| crystal | space group | system | functional | result |
|---|---|---|---|---|
| InZnScLu | I4/mmm, #139 | +3% equibiaxial strain in (110), other strain components zero | PET-MAD-S 1.6 (machine-learned potential) | E<sub>strain</sub> 16.44 meV atom⁻¹; ⟨σ<sub>∥</sub>⟩ (tension positive) 3.851 GPa |
| MgCs<sub>2</sub>I<sub>2</sub>Cl<sub>2</sub> | I4/mmm, #139 | uniaxial strain ε = -2.25% along [100] | r²SCAN+D3(BJ)-ATM | E<sub>strain</sub> 1.311 meV atom⁻¹; σ<sub>uniaxial</sub> (tensile > 0) -0.517 GPa |
| AlB2-type vanadium diboride | P6/mmm, #191 | uniaxial strain ε = +3% along [0001] | MACE-MPA-0 (machine-learned potential) | E<sub>strain</sub> 9.225 meV atom⁻¹; σ<sub>uniaxial</sub> (tensile > 0) 12.20 GPa |
| half-Heusler HfPdSn | F-43m | +2.4% biaxial strain in the (111) plane | r2SCAN | E<sub>strain</sub> 18.56 meV atom⁻¹; ⟨σ<sub>∥</sub>⟩ (tension positive) 5.728 GPa |
| InAlGa2TeSe3 | Cm | +1.6% biaxial strain in the (100) plane, other dimensions held | rVV10 | E<sub>strain</sub> 3.913 meV atom⁻¹; ⟨σ<sub>∥</sub>⟩ (tension positive) 1.320 GPa |
| digallium pentatelluride | I4/m, #87 | shear strain of +1.2% between the [001] and [110] directions | PBEsol | E<sub>strain</sub> 0.238 meV atom⁻¹; shear component of the stress tensor 0.210 GPa |
| Pb<sub>5</sub>S<sub>2</sub>Se<sub>2</sub>Te | R3m, #160 | uniaxially strained by +2% along [0001], zero transverse strain | r2SCAN | E<sub>strain</sub> 2.612 meV atom⁻¹; σ<sub>uniaxial</sub> (tensile > 0) 1.426 GPa |
| Ga<sub>2</sub>CuLiSe<sub>4</sub> | I-42m, #121 | uniaxial strain ε = -0.5% along [100] | BEEF-vdW | E<sub>strain</sub> 0.073 meV atom⁻¹; σ<sub>uniaxial</sub> (tensile > 0) -0.197 GPa |
| B1 magnesium selenide | - | +4.5% equibiaxial strain in (110), other strain components zero | PBEsol | E<sub>strain</sub> 36.21 meV atom⁻¹; ⟨σ<sub>∥</sub>⟩ (tension positive) 5.818 GPa |
| Cd<sub>2</sub>RbCsP<sub>2</sub> | P4mm, #99 | +1.6% equibiaxial strain in (001), other strain components zero | rev-vdW-DF2 | E<sub>strain</sub> 3.269 meV atom⁻¹; ⟨σ<sub>∥</sub>⟩ (tension positive) 1.076 GPa |
| SnSi<sub>2</sub>Ge<sub>3</sub> | I-4m2, #119 | uniaxial strain ε = -1% along [001] | r²SCAN-L | E<sub>strain</sub> 1.113 meV atom⁻¹; σ<sub>uniaxial</sub> (tensile > 0) -0.785 GPa |
| yttrium oxytelluride | I4/mmm, #139 | -0.8% equibiaxial strain in (110) | PBEsol | E<sub>strain</sub> 1.461 meV atom⁻¹; ⟨σ<sub>∥</sub>⟩ (tension positive) -1.466 GPa |